First-principles data

r2SCAN+rVV10 predicts that monoclinic La6Ge2AsTe3 (space group C2/m) has a density of states at the Fermi energy including spin-orbit interaction of 0.24 per eV per atom. r2SCAN+rVV10 predicts that rhombohedral PdPt4Te8 (space group R-3m) has a density of states at the Fermi energy including spin-orbit interaction of 0.43 per eV per atom.